First-principles data

With r2SCAN, we obtain for Zn2(TeO3)F2 [Pnma] a Zn-projected mean phonon frequency of 176 cm^-1, a Te-projected mean phonon frequency of 190 cm^-1, an O-projected mean phonon frequency of 439 cm^-1 and a F-projected mean phonon frequency of 255 cm^-1.
Calculations on YSb3S6 [P21/m] (T/K = 300) with r²SCAN+rVV10 yield a median velocity of phonons carrying heat along the best-conducting direction of 1.8 km/s and a τ_median of heat carriers along the axis of largest κ of 6.3 ps.